DFT results

PBE0 run on Fr2CaCl4 [I4/mmm] finished: calculated min. direct gap = 6.871 eV
DD-RSH-CAM run on Al2B3N5 [R3m], -0.75% biaxial strain in the (0001) plane finished: calculated min. direct gap = 6.031 eV
DFT-r2SCAN run on Sr2Mg4BiSb3 [Amm2] (remark: doubtful) finished: electron band mass = 0.31 m_0
PET-OMat-S (machine-learned potential) run on NaTlTe2 [R-3m] finished: E_form = -0.34 eV atom⁻¹
DFT-r2SCAN run on SrGaAlSe4 [P4/nbm] finished: lattice parameter along the a axis = 7.807 Å, lattice parameter c = 6.227 Å, crystal density = 4.377 g/cc, avg. NN distance rNN = 2.528 Å
DFT-r2SCAN run on Sr2SnSiO6 [P21] finished: one-third of the trace of the high-frequency dielectric tensor = 3.063, long-wavelength index of refraction (isotropic average) = 1.750
DFT-HSE06 run on Fr2MgZnI6 [P-3m1] finished: calculated energy band gap = 3.20 eV
DFT-PBEsol run on AuAgS4 [P2/c] (remark: doubtful) finished: one-third of the trace of the high-frequency dielectric tensor = 15.42, long-wavelength index of refraction (isotropic average) = 3.926
DFT-r2SCAN run on scheelite-type lanthanum orthoarsenate (remark: without LO-TO splitting) finished: highest optical phonon frequency at Γ = 830 cm-1
PBEsol+DMFT run on Nb2PtAu [P4/mmm] finished: calculated energy band gap = 0.00 eV
PET-MAD-S 1.6 (machine-learned potential) run on Ga4AlP2Bi3 [Cm] finished: VRH shear modulus G = 32.44 GPa, Hill-averaged Young's modulus = 80.77 GPa, highest Γ-point phonon frequency of the simulation cell = 387.3 cm-1, Poisson's ratio from the Hill-averaged bulk and shear moduli = 0.245, speed of sound (longitudinal, polycrystalline) = 3.946 km s⁻¹, polycrystalline transverse sound velocity = 2.293 km s⁻¹
DFT-PBEsol run on 4H hexagonal metallic silver (remark: without LO-TO splitting) finished: highest optical phonon frequency at Γ = 180 cm-1
vdW-DF-C09 run on V3In [Pm-3n] finished: lowest optical phonon frequency at Γ (imaginary shown as negative) = 77.95 cm-1
DFT-r2SCAN run on NbTaV [Imma], +4.5% shear strain between [100] and [001] finished: lowest optical phonon frequency at Γ (imaginary shown as negative) = 93.78 cm-1
DFT-r2SCAN run on Li2Ca2PAs [P-6m2] finished: electron band mass = 0.50 m_0
MACE-MPA-0 (machine-learned potential) run on BaRhSiGe2 [Fmm2] finished: mean atomic volume = 21.0 A^3/atom